Relaxed structures from a DFT study of interstitial O near the interface of amorphous Al2O3 on bixbyite In2O3(001)

They can include metastable forms and reference structures, such as a clean host or a free molecule. Learned potentials proposed many of the starting structures, and made any amorphous part.

A periodic cell (Al44In48O139, charge +2), relaxed in r2SCAN:
231
Lattice="10.1571 0 0 0 10.1571 0 0 0 26.5713" pbc="T T T"
O 1.32 0.922 0.03
O 9.559 3.155 0.02
O 6.903 4.405 0.157
O 2.088 4.579 0.157
O 3.684 9.111 0.599
In 0.101 4.881 1.033
In 7.786 2.701 1.139
In 2.724 2.809 1.194
In 2.449 7.545 1.176
In 7.563 7.701 1.165
In 0.035 9.797 1.207
In 5.309 5.445 1.273
In 5.085 0.38 1.374
O 9.126 1.234 2.103
O 4.219 3.959 2.24
O 1.052 6.335 2.235
O 6.252 9.04 2.164
O 3.918 6.657 2.444
O 6.383 1.695 2.529
O 8.71 4.108 2.496
O 8.965 8.616 2.534
O 1.558 9.102 2.5
O 3.541 1.298 2.568
O 1.323 3.582 2.587
O 6.734 6.325 2.56
In 7.711 0.107 3.383
In 2.587 5.153 3.408
In 9.917 2.659 3.694
In 5.453 7.7 3.735
In 4.866 2.626 3.798
In 0.376 7.724 3.764
In 2.572 0.117 4.048
In 7.743 5.19 4.084
O 1.28 1.696 4.836
O 6.399 3.631 4.828
O 3.926 8.692 4.763
O 8.679 1.251 4.876
O 3.609 4.08 4.927
O 1.661 6.318 4.921
O 9.024 6.772 4.856
O 6.706 9.156 4.884
O 4.035 1.295 5.286
O 9.169 4.005 5.269
O 6.271 6.394 5.268
O 1.185 9.086 5.274
In 0.091 0.485 6.262
In 2.636 2.668 6.27
In 7.733 2.678 6.264
In 5.18 4.865 6.277
In 0.097 5.549 6.285
In 2.621 7.748 6.262
In 7.69 7.75 6.265
In 5.167 9.945 6.251
O 6.287 1.346 7.192
O 1.231 4.021 7.228
O 4.059 6.418 7.211
O 9.122 9.101 7.194
O 1.671 1.254 7.594
O 6.767 4.115 7.573
O 8.688 6.345 7.585
O 6.359 8.736 7.65
O 3.594 9.186 7.56
O 9.075 1.717 7.661
O 3.988 3.641 7.684
O 1.292 6.79 7.68
In 7.707 0.153 8.429
In 2.652 5.229 8.464
In 0.464 2.69 8.794
In 5.543 2.699 8.804
In 4.825 7.779 8.782
In 9.917 7.783 8.79
In 2.651 0.162 9.129
In 7.736 5.244 9.125
O 3.987 1.734 9.938
O 9.094 3.675 9.879
O 6.394 6.831 9.859
O 1.304 8.76 9.896
O 6.769 1.286 9.951
O 1.687 4.122 10.001
O 3.608 6.377 9.982
O 8.697 9.217 9.953
O 6.342 4.067 10.323
O 4.069 9.155 10.328
O 1.233 1.368 10.368
O 9.169 6.44 10.354
In 5.174 0.539 11.335
In 7.778 2.724 11.287
In 0.132 4.896 11.318
In 5.236 5.621 11.303
In 2.661 7.829 11.311
In 7.71 7.802 11.299
In 0.102 10.004 11.315
In 2.66 2.69 11.36
O 4.119 4.051 12.177
O 6.268 9.148 12.241
O 1.226 6.447 12.349
O 9.176 1.391 12.375
O 6.413 1.831 12.622
O 6.793 6.379 12.632
O 8.758 4.133 12.655
O 4.021 6.9 12.692
O 9.083 8.779 12.659
O 1.676 9.216 12.662
O 1.366 3.674 12.778
O 3.62 1.333 12.852
In 7.669 0.165 13.42
In 2.731 5.293 13.395
In 4.931 2.786 13.831
In 0.409 7.769 13.803
In 9.991 2.754 13.927
In 5.494 7.791 13.93
In 7.905 5.345 14.161
In 2.555 0.105 14.274
O 3.94 4.375 14.829
O 8.938 7.017 14.903
O 6.973 9.003 14.875
O 6.74 3.624 15.04
O 4.154 9.1 15.02
O 1.085 1.468 15.096
O 8.698 1.163 15.187
O 5.824 1.304 15.169
O 2.144 6.335 15.235
O 6.139 6.222 15.273
O 9.386 4.204 15.368
O 1.118 8.954 15.431
Al 7.28 2.061 15.756
Al 7.995 8.12 15.934
Al 4.783 0.23 16.061
Al 10.15 0.225 16.091
Al 6.008 4.763 16.207
O 3.368 1.255 16.293
Al 3.124 5.027 16.29
O 1.678 3.955 16.441
Al 1.752 7.402 16.63
Al 1.927 2.16 16.739
Al 0.118 4.835 16.74
O 9.134 9.1 16.908
O 4.653 4.152 17.154
O 0.219 6.564 17.227
O 7.473 4.911 17.334
O 7.039 7.66 17.338
O 0.63 1.143 17.531
O 7.35 2.148 17.517
O 5.662 10.022 17.514
O 3.077 6.303 17.585
O 1.468 8.607 17.96
Al 9.873 8.132 18.296
Al 8.049 3.548 18.386
O 9.818 4.017 18.363
Al 7.447 6.323 18.361
O 2.442 2.839 18.517
Al 5.896 8.48 18.468
Al 4.159 3.269 18.574
Al 6.578 0.913 18.665
O 4.222 8.268 18.976
O 5.95 6.533 19.239
Al 0.774 0.732 19.253
O 5.05 1.895 19.329
Al 3.844 6.447 19.284
Al 2.595 8.771 19.267
Al 1.113 3.613 19.449
O 8.782 6.957 19.378
O 6.89 9.477 19.54
O 9.791 9.52 19.592
O 6.958 4.024 19.688
O 4.218 4.605 19.722
O 2.469 0.292 19.761
O 7.801 1.53 19.964
O 2.213 7.272 20.099
O 0.327 2.192 20.192
O 1.838 4.716 20.64
Al 5.898 5.337 20.633
Al 8.298 9.877 20.599
Al 3.95 1.01 20.725
Al 6.526 2.637 20.803
O 4.396 6.39 21.204
Al 8.521 6.804 21.168
Al 1.56 6.323 21.417
O 5.659 1.184 21.531
Al 3.61 4.194 21.483
Al 9.299 2.299 21.557
O 3.117 2.394 21.555
O 7.228 5.793 21.75
O 7.963 8.405 21.733
O 5.444 3.936 21.788
O 3.77 9.559 21.83
O 9.999 6.147 21.908
O 9.218 0.565 21.994
O 7.782 3.012 22.03
Al 3.986 7.786 22.17
O 0.195 3.369 22.574
O 2.354 7.314 22.723
Al 1.87 2.781 22.927
O 1.571 0.925 23.116
Al 6.866 4.176 23.127
O 2.774 4.416 23.073
Al 6.038 1.128 23.19
Al 3.134 0.114 23.316
Al 9.884 4.969 23.32
Al 7.06 8.242 23.268
Al 0.014 0.068 23.395
O 5.287 7.838 23.444
O 7.045 9.959 23.872
O 4.468 1.007 24.034
O 0.149 8.573 23.98
O 6.381 2.601 24.098
O 8.37 4.68 24.123
O 5.982 5.341 24.264
O 0.829 5.829 24.453
O 7.933 7.308 24.46
Al 1.784 7.582 24.457
O 2.724 9.217 24.637
O 9.403 1.039 24.748
O 1.629 3.007 24.731
Al 4.979 6.688 24.812
Al 2.337 4.8 24.906
O 4.199 3.837 25.111
O 3.252 6.486 25.136
Al 5.178 2.128 25.339
Al 7.858 0.348 25.358
Al 7.475 5.66 25.374
Al 9.453 7.75 25.396
Al 0.38 2.138 25.599
Al 2.819 0.025 26.116
O 0.975 7.952 26.246
O 6.609 1.216 26.316
O 4.83 3.762 26.302
O 5.961 6.854 26.33
O 8.576 9.166 26.332
O 3.885 1.469 26.446
O 8.836 6.356 26.563

A periodic cell (Al44In48O139, charge +2), relaxed in r2SCAN:
231
Lattice="10.1571 0 0 0 10.1571 0 0 0 26.5713" pbc="T T T"
O 7.066 1.146 0.02
O 9.602 3.261 0.015
O 6.733 4.275 0.02
O 8.814 6.362 0.012
O 1.933 4.565 0.3
O 3.859 9.564 0.342
In 2.669 7.804 0.955
In 7.888 2.728 1.133
In 0.046 5.014 1.116
In 7.577 7.785 1.147
In 0.153 9.845 1.088
In 5.325 0.583 1.241
In 5.338 5.47 1.255
In 2.553 2.844 1.379
O 9.309 1.283 2.146
O 4.184 4.065 2.202
O 1.19 6.483 2.15
O 6.293 9.121 2.152
O 3.999 6.832 2.341
O 1.705 9.196 2.406
O 3.64 1.387 2.498
O 8.717 4.17 2.501
O 6.775 6.366 2.528
O 9.047 8.688 2.478
O 6.491 1.783 2.621
O 1.307 3.746 2.761
In 7.811 0.159 3.349
In 2.673 5.327 3.346
In 9.929 2.705 3.733
In 0.458 7.807 3.67
In 5.509 7.789 3.69
In 4.915 2.718 3.756
In 2.652 0.179 3.981
In 7.77 5.26 4.08
O 1.339 1.73 4.818
O 6.429 3.707 4.837
O 9.092 6.841 4.811
O 3.984 8.756 4.757
O 8.717 1.293 4.904
O 3.65 4.173 4.893
O 1.712 6.403 4.888
O 6.776 9.219 4.864
O 4.089 1.363 5.244
O 6.305 6.468 5.247
O 1.236 9.146 5.212
O 9.178 4.064 5.285
In 0.143 0.52 6.237
In 2.672 2.729 6.217
In 0.141 5.613 6.234
In 2.657 7.816 6.23
In 7.743 7.807 6.225
In 5.213 9.996 6.212
In 7.755 2.722 6.257
In 5.209 4.927 6.252
O 6.315 1.385 7.193
O 1.257 4.071 7.199
O 4.082 6.466 7.197
O 9.175 9.14 7.192
O 3.634 9.235 7.545
O 1.712 1.305 7.576
O 6.779 4.15 7.571
O 8.717 6.383 7.563
O 6.398 8.775 7.632
O 9.102 1.747 7.657
O 4.01 3.68 7.663
O 1.325 6.841 7.65
In 7.742 0.183 8.412
In 2.67 5.262 8.432
In 0.493 2.722 8.763
In 5.552 2.723 8.783
In 4.857 7.811 8.753
In 9.938 7.8 8.771
In 2.668 0.185 9.106
In 7.76 5.263 9.1
O 6.405 6.841 9.847
O 6.778 1.292 9.948
O 4.007 1.745 9.93
O 9.107 3.681 9.869
O 1.321 8.773 9.891
O 1.709 4.141 9.983
O 3.626 6.395 9.961
O 8.711 9.229 9.952
O 6.36 4.076 10.311
O 9.182 6.451 10.342
O 4.08 9.164 10.319
O 1.244 1.377 10.356
In 5.186 0.539 11.326
In 2.672 2.691 11.344
In 7.779 2.719 11.273
In 0.134 4.889 11.299
In 5.235 5.614 11.274
In 2.675 7.829 11.293
In 7.717 7.803 11.282
In 0.118 10.007 11.306
O 4.136 4.037 12.171
O 6.276 9.14 12.247
O 1.231 6.435 12.336
O 9.173 1.373 12.373
O 6.421 1.819 12.636
O 8.748 4.12 12.637
O 6.789 6.375 12.621
O 4.019 6.879 12.68
O 9.091 8.766 12.657
O 1.68 9.199 12.665
O 3.624 1.307 12.844
O 1.353 3.655 12.753
In 7.672 0.143 13.427
In 2.729 5.271 13.373
In 0.419 7.75 13.789
In 4.919 2.735 13.855
In 9.995 2.72 13.908
In 5.498 7.75 13.92
In 7.858 5.298 14.139
In 2.573 0.067 14.279
O 3.828 4.259 14.812
O 8.913 6.999 14.879
O 6.993 8.942 14.881
O 4.156 9.029 15.008
O 1.067 1.403 15.078
O 6.698 3.559 15.089
O 8.686 1.118 15.2
O 5.825 1.198 15.189
O 2.128 6.287 15.236
O 9.325 4.164 15.32
O 6.115 6.149 15.26
O 1.103 8.89 15.458
Al 7.257 1.992 15.786
Al 8.001 8.081 15.983
Al 4.779 0.122 16.096
Al 10.139 0.176 16.092
O 3.363 1.175 16.251
Al 6.027 4.734 16.267
Al 3.044 4.928 16.277
O 1.592 3.859 16.399
Al 1.655 7.32 16.643
Al 1.923 2.082 16.718
Al 0.044 4.753 16.71
O 9.129 9.075 16.942
O 4.622 4.105 17.124
O 0.077 6.504 17.14
O 7.469 4.864 17.389
O 7.06 7.584 17.366
O 0.649 1.063 17.529
O 7.297 2.051 17.55
O 2.801 6.107 17.638
O 5.578 9.873 17.588
O 1.449 8.479 18.038
O 9.766 3.931 18.309
Al 7.999 3.456 18.415
Al 7.602 6.301 18.41
Al 9.851 8.162 18.386
O 2.457 2.774 18.453
Al 4.178 3.188 18.556
Al 5.852 8.274 18.591
Al 6.52 0.794 18.711
O 4.136 7.954 18.962
Al 0.779 0.695 19.268
Al 1.102 3.584 19.34
O 5.026 1.805 19.383
Al 3.325 6.186 19.398
O 6.231 6.591 19.418
Al 2.607 8.698 19.351
O 8.919 6.942 19.451
O 6.818 9.389 19.608
O 9.745 9.54 19.621
O 6.928 3.913 19.714
O 4.287 4.549 19.661
O 2.481 0.252 19.761
O 7.722 1.437 20.021
O 0.327 2.182 20.152
O 1.881 4.885 20.237
O 2.113 7.325 20.321
Al 5.935 5.308 20.589
Al 8.233 9.83 20.665
Al 3.957 1.001 20.769
Al 6.495 2.552 20.905
O 4.291 6.242 21.219
Al 8.58 6.781 21.261
Al 3.71 4.224 21.431
Al 9.295 2.257 21.532
O 3.121 2.46 21.519
Al 1.667 6.151 21.64
O 5.552 1.214 21.748
O 5.469 3.942 21.794
O 7.298 5.693 21.763
O 7.912 8.362 21.814
O 3.764 9.475 21.781
O 9.175 0.536 22.005
O 7.807 2.986 22.032
O 10.06 6.106 22.009
Al 3.993 7.696 22.194
O 0.165 3.387 22.472
O 2.499 4.651 22.691
Al 1.831 2.846 22.811
O 1.5 0.975 22.943
O 2.412 7.318 22.879
Al 7.018 4.266 23.013
Al 2.951 0.001 23.187
Al 0.004 0.073 23.388
Al 9.99 4.934 23.4
Al 6.966 8.262 23.36
Al 5.731 1.165 23.502
O 5.241 7.671 23.492
O 0.076 8.559 23.954
O 6.889 9.985 24
O 6.288 2.711 24.087
O 4.123 0.868 24.171
O 8.459 4.668 24.16
O 6.109 5.253 24.274
O 7.929 7.301 24.461
Al 1.74 7.671 24.547
O 1.579 3.168 24.598
O 0.879 5.873 24.567
O 2.424 9.34 24.61
O 9.452 1.073 24.728
Al 4.824 6.453 24.91
Al 2.294 4.824 25.164
Al 5.552 3.7 25.317
O 4.077 4.679 25.302
Al 7.936 0.341 25.363
Al 7.527 5.71 25.375
Al 9.429 7.759 25.402
O 3.153 6.918 25.505
Al 0.396 2.247 25.562
Al 3.045 0.41 25.743
O 3.527 2.171 26.206
O 5.994 6.8 26.301
O 0.866 8.062 26.317
O 8.607 9.134 26.299
O 1.413 1.079 26.508
O 4.903 2.337 26.451

A periodic cell (Al44In48O139, charge +2), relaxed in r2SCAN:
231
Lattice="10.1571 0 0 0 10.1571 0 0 0 26.5713" pbc="T T T"
O 2.793 4.381 0.007
O 9.84 3.192 0.105
O 3.912 9.282 0.334
O 6.075 3.808 0.412
In 2.61 7.741 1.015
In 10.104 4.974 1.121
In 0.201 9.764 1.072
In 7.998 2.562 1.196
In 7.6 7.698 1.168
In 5.303 0.448 1.311
In 2.725 2.591 1.312
In 5.198 5.495 1.34
O 1.206 6.337 2.05
O 9.364 1.174 2.129
O 6.329 9.024 2.172
O 4.173 3.953 2.3
O 3.928 6.782 2.416
O 1.698 9.111 2.434
O 1.344 3.635 2.49
O 8.729 4.081 2.522
O 6.76 6.278 2.533
O 9.083 8.595 2.469
O 3.7 1.212 2.593
O 6.54 1.656 2.642
In 7.856 0.061 3.394
In 2.65 5.159 3.372
In 10.011 2.66 3.717
In 0.477 7.714 3.68
In 5.532 7.725 3.744
In 4.954 2.62 3.812
In 2.669 0.098 4.061
In 7.774 5.191 4.104
O 1.385 1.708 4.808
O 1.709 6.329 4.85
O 9.096 6.778 4.803
O 4.005 8.687 4.787
O 8.775 1.252 4.881
O 6.455 3.644 4.852
O 3.658 4.097 4.941
O 6.796 9.155 4.885
O 1.244 9.084 5.222
O 4.106 1.302 5.303
O 9.231 4.007 5.26
O 6.327 6.404 5.265
In 0.166 0.481 6.258
In 2.705 2.679 6.279
In 7.795 2.678 6.271
In 5.226 4.873 6.289
In 0.153 5.561 6.262
In 2.675 7.751 6.252
In 7.764 7.755 6.259
In 5.236 9.949 6.263
O 6.351 1.352 7.193
O 1.28 4.031 7.218
O 4.101 6.425 7.206
O 9.191 9.103 7.186
O 1.724 1.261 7.582
O 6.819 4.117 7.572
O 8.741 6.341 7.564
O 1.338 6.799 7.646
O 6.417 8.736 7.645
O 3.639 9.194 7.556
O 9.134 1.714 7.656
O 4.039 3.651 7.7
In 7.761 0.158 8.434
In 2.693 5.234 8.468
In 0.505 2.7 8.793
In 5.588 2.701 8.813
In 4.867 7.789 8.784
In 9.963 7.781 8.789
In 2.689 0.166 9.13
In 7.775 5.249 9.124
O 6.43 6.831 9.846
O 4.019 1.74 9.941
O 9.125 3.673 9.877
O 1.341 8.762 9.888
O 8.738 9.214 9.947
O 6.807 1.287 9.953
O 1.717 4.128 9.998
O 3.642 6.386 9.977
O 6.374 4.073 10.322
O 9.203 6.441 10.339
O 4.1 9.159 10.326
O 1.262 1.368 10.36
In 5.199 0.545 11.342
In 7.803 2.728 11.296
In 0.152 4.895 11.322
In 5.266 5.625 11.306
In 2.688 7.835 11.314
In 7.737 7.804 11.299
In 0.128 10.008 11.32
In 2.683 2.691 11.366
O 4.139 4.057 12.18
O 6.292 9.151 12.233
O 1.245 6.452 12.337
O 9.198 1.394 12.381
O 6.429 1.836 12.628
O 6.816 6.384 12.618
O 8.771 4.143 12.658
O 4.038 6.905 12.692
O 9.103 8.784 12.657
O 1.691 9.213 12.662
O 1.38 3.675 12.78
O 3.63 1.338 12.857
In 7.686 0.167 13.425
In 2.744 5.303 13.392
In 4.941 2.793 13.837
In 0.414 7.755 13.809
In 9.995 2.766 13.937
In 5.51 7.795 13.934
In 7.898 5.35 14.169
In 2.552 0.107 14.278
O 3.943 4.396 14.835
O 8.938 7.016 14.906
O 6.97 9.02 14.875
O 4.153 9.108 15.02
O 1.077 1.463 15.099
O 6.735 3.627 15.053
O 8.688 1.171 15.198
O 5.808 1.324 15.185
O 2.092 6.33 15.228
O 6.145 6.232 15.269
O 9.367 4.202 15.376
O 1.111 8.953 15.436
Al 7.27 2.063 15.78
Al 7.98 8.116 15.925
Al 4.771 0.241 16.063
Al 10.131 0.22 16.092
Al 5.967 4.774 16.188
O 3.351 1.254 16.314
Al 3.094 5.021 16.285
O 1.654 3.95 16.449
Al 1.717 7.407 16.632
Al 1.902 2.151 16.746
Al 0.096 4.84 16.743
O 9.118 9.097 16.907
O 4.629 4.127 17.15
O 0.193 6.563 17.252
O 7.017 7.692 17.341
O 7.422 4.923 17.35
O 0.596 1.141 17.533
O 5.643 10.054 17.526
O 7.345 2.139 17.555
O 3.058 6.311 17.561
O 1.43 8.616 17.97
Al 9.838 8.136 18.308
Al 8.003 3.575 18.392
O 9.775 4.019 18.357
Al 7.414 6.351 18.35
O 2.408 2.82 18.523
Al 5.863 8.505 18.452
Al 4.128 3.24 18.563
Al 6.552 0.921 18.7
O 4.193 8.275 18.945
Al 3.825 6.456 19.249
O 5.909 6.52 19.22
Al 0.719 0.722 19.255
Al 2.571 8.784 19.265
O 5.02 1.878 19.394
Al 1.058 3.591 19.433
O 8.73 6.971 19.4
O 6.831 9.476 19.566
O 9.729 9.52 19.614
O 6.919 3.968 19.722
O 4.188 4.602 19.68
O 2.418 0.302 19.764
O 7.723 1.501 20.07
O 2.196 7.275 20.078
O 0.246 2.182 20.183
O 1.785 4.727 20.582
Al 5.866 5.309 20.59
Al 8.231 9.872 20.638
Al 3.904 1.018 20.736
Al 6.438 2.598 20.898
O 4.359 6.368 21.182
Al 8.456 6.82 21.192
Al 3.567 4.224 21.404
Al 1.516 6.326 21.373
Al 9.186 2.29 21.544
O 3.05 2.425 21.509
O 5.513 1.218 21.716
O 7.177 5.77 21.733
O 5.378 3.953 21.777
O 7.873 8.415 21.775
O 3.705 9.507 21.761
O 9.963 6.176 21.9
O 9.126 0.561 22.033
O 7.689 2.991 22.124
Al 3.948 7.75 22.159
O 0.13 3.389 22.509
O 2.3 7.31 22.698
Al 1.807 2.796 22.833
O 1.461 0.941 23.001
O 2.732 4.486 22.96
Al 6.804 4.268 23.079
Al 2.928 0.008 23.185
Al 9.868 4.975 23.283
Al 6.964 8.344 23.311
Al 10.113 0.075 23.392
Al 5.715 1.171 23.44
O 5.222 7.839 23.464
O 0.072 8.563 23.944
O 8.338 4.763 24.046
O 6.905 10.045 23.985
O 4.11 0.884 24.155
O 6.082 2.716 24.184
O 5.925 5.328 24.29
Al 1.723 7.621 24.434
O 0.816 5.817 24.463
O 7.857 7.386 24.474
O 1.631 3.084 24.623
O 2.566 9.214 24.58
Al 2.372 4.844 24.697
O 9.476 1.048 24.809
Al 4.926 6.662 24.835
O 3.175 6.604 25.14
Al 7.453 5.741 25.284
Al 7.911 0.36 25.387
Al 9.418 7.782 25.385
Al 0.523 2.158 25.581
O 3.909 4.244 25.568
Al 5.199 2.934 25.654
Al 3.239 0.287 25.751
O 0.924 8.004 26.262
O 8.608 9.158 26.33
O 7.382 4.215 26.432
O 5.974 6.741 26.351
O 1.618 1.026 26.523
O 6.918 1.236 26.498
O 4.196 1.751 26.52
O 8.831 6.383 26.523

A periodic cell (Al44In48O139, charge +2), relaxed in r2SCAN:
231
Lattice="10.1571 0 0 0 10.1571 0 0 0 26.5713" pbc="T T T"
O 2.768 4.389 0.024
O 9.468 6.528 0.039
O 9.709 3.235 0.052
O 6.425 3.926 0.231
O 8.158 5.817 0.216
O 3.901 9.311 0.315
In 2.649 7.74 1.01
In 0.211 9.79 1.098
In 7.89 2.673 1.188
In 0.117 4.851 1.225
In 7.56 7.716 1.184
In 5.289 0.445 1.306
In 2.787 2.584 1.301
In 5.314 5.394 1.261
O 9.316 1.208 2.089
O 1.292 6.327 2.088
O 6.314 9.041 2.182
O 4.234 3.929 2.279
O 4.004 6.737 2.343
O 1.708 9.104 2.439
O 1.395 3.592 2.506
O 9.082 8.593 2.458
O 3.705 1.197 2.602
O 6.525 1.664 2.637
O 8.771 4.079 2.55
O 6.751 6.292 2.566
In 7.848 0.07 3.379
In 2.737 5.181 3.361
In 10.002 2.63 3.72
In 0.495 7.699 3.673
In 5.526 7.697 3.737
In 4.965 2.607 3.825
In 2.674 0.087 4.067
In 7.788 5.195 4.113
O 1.386 1.696 4.809
O 9.117 6.774 4.802
O 4.008 8.668 4.78
O 8.776 1.234 4.881
O 6.472 3.637 4.854
O 3.679 4.086 4.934
O 1.738 6.314 4.853
O 6.799 9.144 4.875
O 1.249 9.072 5.224
O 4.108 1.289 5.309
O 9.242 3.995 5.269
O 6.34 6.397 5.284
In 0.172 0.467 6.261
In 2.709 2.673 6.276
In 7.804 2.671 6.275
In 5.241 4.865 6.295
In 0.17 5.552 6.258
In 2.681 7.738 6.253
In 7.774 7.752 6.255
In 5.247 9.935 6.257
O 6.357 1.343 7.191
O 1.292 4.022 7.22
O 4.109 6.415 7.21
O 9.197 9.095 7.189
O 1.73 1.254 7.581
O 6.827 4.105 7.579
O 8.75 6.332 7.561
O 6.425 8.729 7.645
O 3.647 9.185 7.553
O 9.141 1.704 7.657
O 4.046 3.642 7.696
O 1.346 6.789 7.651
In 7.765 0.15 8.434
In 2.701 5.226 8.469
In 0.51 2.693 8.792
In 5.593 2.692 8.813
In 4.873 7.782 8.782
In 9.968 7.771 8.788
In 2.695 0.159 9.127
In 7.781 5.244 9.122
O 6.434 6.824 9.845
O 4.022 1.735 9.941
O 9.129 3.666 9.877
O 1.345 8.757 9.886
O 8.742 9.207 9.947
O 6.811 1.28 9.954
O 1.722 4.122 9.999
O 3.647 6.381 9.979
O 6.377 4.067 10.323
O 9.206 6.435 10.34
O 4.104 9.154 10.324
O 1.267 1.362 10.359
In 5.201 0.541 11.342
In 7.805 2.724 11.296
In 0.154 4.889 11.321
In 5.269 5.62 11.305
In 2.69 7.831 11.311
In 7.739 7.799 11.297
In 0.13 10.003 11.317
In 2.685 2.686 11.366
O 4.14 4.054 12.182
O 6.294 9.147 12.231
O 1.246 6.448 12.335
O 9.201 1.391 12.379
O 6.431 1.831 12.629
O 6.817 6.381 12.617
O 8.772 4.14 12.658
O 4.039 6.903 12.693
O 9.105 8.78 12.655
O 1.692 9.209 12.661
O 1.381 3.671 12.78
O 3.63 1.335 12.858
In 7.689 0.163 13.42
In 2.744 5.302 13.39
In 4.94 2.792 13.835
In 0.414 7.75 13.807
In 9.994 2.765 13.937
In 5.508 7.798 13.933
In 7.896 5.35 14.168
In 2.547 0.106 14.276
O 3.942 4.398 14.837
O 8.936 7.017 14.906
O 6.968 9.023 14.873
O 6.73 3.627 15.049
O 4.148 9.111 15.022
O 1.076 1.463 15.101
O 8.685 1.173 15.195
O 5.799 1.327 15.191
O 2.083 6.332 15.226
O 6.143 6.235 15.267
O 9.362 4.2 15.378
O 1.104 8.954 15.435
Al 7.265 2.064 15.776
Al 7.977 8.118 15.923
Al 4.763 0.243 16.068
Al 10.126 0.222 16.092
Al 5.958 4.775 16.182
O 3.345 1.257 16.329
Al 3.087 5.024 16.284
O 1.649 3.952 16.448
Al 1.706 7.41 16.631
Al 1.895 2.155 16.75
Al 0.09 4.841 16.743
O 9.111 9.102 16.907
O 4.623 4.134 17.151
O 7.419 4.923 17.343
O 0.183 6.565 17.253
O 7.014 7.695 17.339
O 0.584 1.149 17.535
O 5.635 10.046 17.528
O 7.339 2.138 17.55
O 3.046 6.314 17.559
O 1.419 8.621 17.967
Al 7.412 6.351 18.343
Al 9.828 8.142 18.309
Al 7.997 3.575 18.386
O 9.77 4.025 18.361
O 2.397 2.83 18.528
Al 5.855 8.495 18.457
Al 4.12 3.246 18.562
Al 6.546 0.915 18.694
O 4.18 8.275 18.95
Al 3.806 6.457 19.249
O 5.905 6.524 19.211
Al 0.706 0.732 19.257
Al 2.557 8.788 19.264
O 5.014 1.882 19.389
Al 1.053 3.601 19.444
O 8.721 6.978 19.401
O 6.82 9.471 19.571
O 9.719 9.527 19.619
O 6.91 3.973 19.712
O 4.169 4.607 19.68
O 2.405 0.309 19.756
O 7.711 1.5 20.058
O 2.172 7.273 20.07
O 0.237 2.193 20.191
O 1.773 4.727 20.616
Al 5.856 5.314 20.581
Al 8.218 9.88 20.641
Al 3.897 1.028 20.726
Al 6.432 2.595 20.881
O 4.359 6.38 21.17
Al 8.437 6.825 21.189
Al 3.559 4.221 21.412
Al 1.486 6.336 21.376
O 3.036 2.426 21.503
Al 9.187 2.309 21.552
O 5.509 1.227 21.716
O 7.163 5.773 21.733
O 3.696 9.521 21.736
O 5.37 3.949 21.758
O 7.868 8.42 21.796
O 9.931 6.177 21.911
O 9.11 0.581 22.033
O 7.682 3.003 22.109
Al 3.951 7.769 22.132
O 0.115 3.4 22.542
O 2.307 7.314 22.675
Al 1.809 2.814 22.857
O 1.456 0.966 23
O 2.78 4.452 23
Al 6.754 4.241 23.064
Al 2.926 0.03 23.161
Al 9.82 4.981 23.316
Al 6.965 8.357 23.334
Al 10.109 0.115 23.383
Al 5.7 1.197 23.446
O 5.216 7.864 23.452
O 0.084 8.596 23.898
O 6.897 10.057 23.994
O 4.095 0.905 24.136
O 8.267 4.747 24.09
O 6.079 2.743 24.181
O 5.843 5.361 24.22
O 0.832 5.816 24.412
Al 1.738 7.629 24.4
O 7.893 7.393 24.523
O 2.587 9.22 24.545
O 1.616 3.092 24.652
Al 2.381 4.834 24.725
O 9.466 1.047 24.822
Al 4.846 6.697 24.813
O 3.123 6.608 25.136
Al 7.297 5.788 25.183
Al 7.892 0.379 25.4
Al 9.474 7.897 25.353
Al 0.488 2.18 25.605
Al 3.242 0.315 25.725
O 3.982 4.306 25.686
Al 5.365 2.965 25.762
O 0.981 8.131 26.237
O 5.872 6.81 26.289
O 8.576 9.158 26.339
O 1.615 1.068 26.532
O 6.875 1.266 26.473
O 4.234 1.776 26.506
